monoclinic hafnium oxide (P2$_1$/c, monoclinic), F–H complex ($\mathrm{F_{O}}$–$\mathrm{H_{i}}$), charge state 0, 3-fold coordinated O site, C1 symmetry | r2SCAN meta-GGA | average distance between the defect H atom and 2 neighboring Hf atoms: 2.021 Å | fluorine–hydrogen bond distance in the defect center: 2.122 Å | net spin magnetic moment: 0 μ_B